Compound; Space group; Case; Theory; Remark; Result; measured
Ir₂NiRu₅Cu₄; Cm; -; DFT (r2SCAN); doubtful: it includes the strain energy of another functional's geometry; energy of formation 0.15 eV per atom; -
Y3CuZn2; P4/mmm; (101) surface, 9.9 Å film; SG4; -; work function 3.30 eV; -
HfMo₂Ga₂; P4/mbm; (1 0 1) slab, 10.6 Å thick layer; hybrid DFT (HSE06); doubtful: it includes the strain energy of another functional's geometry; surface energy 2.52 J/m²; -
NiPd2Zn3; P4/mmm; -; SevenNet-0 (machine-learned potential); doubtful: it relaxed to a cell whose proportions differ from the given one's by over 8%; "shear modulus (Hill average) 22.37 GPa; Young's modulus (Hill average) 63.61 GPa; elastic constant C11 147.5 GPa; elastic constant C12 130.0 GPa; elastic constant C13 131.3 GPa; elastic constant C33 139.8 GPa"; -
Cr₂FeAl; F4̄3m; neutral Fe antisite on the Cr site (next to 4 Al and 4 Cr), 32-atom supercell; DFT (PBEsol); doubtful; "mean outward shift of the defect site's first shell of neighbours -0.013 Å; largest shift of a host atom 0.050 Å"; -
SrTi₄O₈; R3̄m; Y-on-Sr substitution, substituted fraction x = 1/4; DFT (r2SCAN); -; "lattice constant a 5.893 Å; lattice constant c 17.56 Å; mean distance from the doped site to its 6 nearest neighbours 2.357 Å; change in volume per atom -2.687 %"; -
CeY₃Ag₈In₄; Pm3̄m; -; DFT (PBEsol); -; "density of states within about 0.4 eV of the Fermi level 0.944 states/eV per atom; spin polarisation near the Fermi level 36.07 %; largest spin moment on one atom 0.570 μB; energy of mixing from CeAg2In and YAg2In in the Fm-3m structure 6.243 meV/atom"; -
Ca3Mg4Sc; P4/mmm; (110) surface, 13.4 Å film; DFT (r2SCAN); -; "mean distance to the nearest neighbour 3.250 Å; distance between the film's outermost nuclei 11.27 Å; shortest distance between two atoms 2.997 Å"; -
Ti₅Re₃; Pmm2; -; hybrid DFT (HSE06); -; volume 15.7 Å³ per atom; -
Ta2Mo; P4/nmm; (100) surface, 8.0 Å film; DFT (r2SCAN); -; density of states within about 0.2 eV of the Fermi level 0.999 states/eV per atom; -
ZrPt₅As; P4/mmm; -; M11-L; -; density of states within about 0.4 eV of the Fermi level 0.389 states/eV per atom; -
HfZr₂SnS₈; P3m1; Br-on-S substitution (site 1 of 8), substituted fraction x = 1/24; rVV10; doubtful; substitution energy -0.05 eV; -
TiSn₂PtSe₈; P2/m; neutral vacant Se site (next to 1 Sn and 2 Ti), 24-atom supercell; DFT (LDA); -; density of states within about 0.4 eV of the Fermi level 0.242 states/eV per atom; -
C15 NbCo₂; -; vanadium-on-Co substitution, substituted fraction x = 1/16; DFT (PBEsol); doubtful: two programs disagree under PBEsol; "reflectance at 589 nm 55.72 %; extinction coefficient at 589 nm 3.344; extinction coefficient at 193 nm 2.366"; -
InB4Sb5; Cm; neutral Sb vacancy (next to 2 B), 30-atom cell, from the pure elements; r²SCAN+SOC; doubtful: it includes the strain energy of another functional's geometry; defect formation energy 0.77 eV; -
In₂Ga₂P₃Sb; P1; neutral In antisite on the P site (next to 1 Ga and 3 In), 32-atom supercell, referenced to the pure elements; r²SCAN+D3(BJ); -; defect formation energy 2.56 eV; -
Zr₂TaFe; P4mm; -; hybrid DFT (HSE06); -; "density of states within about 0.2 eV of the Fermi level 0.619 states/eV per atom; spin polarisation near the Fermi level -19.42 %; largest spin moment on one atom 2.346 μB"; -
Ga2Te5; C2/m; neutral Te-on-Ga antisite, 35-atom cell, Te-rich; rVV10; -; defect formation energy 1.00 eV; -
La₂Ni₃MnSi₄; P4̄m2; -; SevenNet-l3i5 (machine-learned potential); -; volume 16.3 Å³ per atom; -
SrIrZnGa; R3m; neutral Ir vacancy, 32-atom cell, from the pure elements; DFT (PBEsol); -; defect formation energy 1.13 eV; -
LaCoZn; P-62m; (10-10) surface, 6.1 Å film; hybrid DFT (HSE06); doubtful: it includes the strain energy of another functional's geometry; surface energy 1.07 J/m²; -
K₂LaO₆At; Fm3̄m; Te-on-At substitution, substituted fraction x = 1/4; DFT (PBEsol); doubtful: the cell isn't fully relaxed; "net spin moment of the cell 1.006 μB; largest spin moment on one atom 0.116 μB"; -
TiCo₂Al₂; I4mm; (1 0 0) slab, 11.2 Å thick layer; DFT (r2SCAN); -; "density of states within about 0.2 eV of the Fermi level 0.436 states/eV per atom; spin polarisation near the Fermi level 33.35 %; largest spin moment on one atom 1.744 μB"; -
CsKO₈Cl₂; R3̄m; -; hybrid DFT (HSE06); -; bulk modulus 16 GPa; -
BaSiS₃; C2/m; -; HSE06+BSE; -; "binding energy of the lowest direct exciton 0.607 eV; reflectance at 589 nm 16.31 %; refractive index at 589 nm 2.355"; -
KZnP; P6₃/mmc; (112̄0) slab, 8.1 Å thick layer; DFT (r2SCAN); -; ionization potential 3.90 eV; -
Ba₂AgCu; R3m; neutral vacant Ag site, 28-atom supercell; HSE12; -; density of states within about 0.4 eV of the Fermi level 0.628 states/eV per atom; -
Fe₅Si₃; P6₃/mcm; -; hybrid DFT (HSE06); -; "density of states within about 0.4 eV of the Fermi level 0.240 states/eV per atom; spin polarisation near the Fermi level -23.45 %; largest spin moment on one atom 2.530 μB"; ordered moment 1.05 μB (Mn5Si3 type, for Fe, one of two inequivalent Fe sites)
Au5In3; Cmcm; Zn substituting for In (7-fold site), 1 in 12; DFT (PBEsol); -; "lattice constant a 8.691 Å; lattice constant b 7.207 Å; lattice constant c 9.782 Å; mean distance from the doped site to its 7 nearest neighbours 2.751 Å; change in volume per atom -2.553 %"; -
CsCl-type RuSi; -; Fe-on-Si substitution, substituted fraction x = 1/16; r²SCAN+rVV10; -; "density of states within about 0.4 eV of the Fermi level 0.171 states/eV per atom; spin polarisation near the Fermi level -6.71 %; net spin moment of the cell 4.287 μB; largest spin moment on one atom 3.344 μB"; -
Nb₂WGe₂; P4/mbm; -; revTPSS; doubtful: it includes the strain energy of another functional's geometry; energy of formation -0.31 eV per atom; -
CaRhZn; C2/m; neutral Rh antisite on the Zn site, 36-atom supercell, referenced to the pure elements; MACE-MPA-0 (machine-learned potential); -; defect formation energy -0.03 eV; -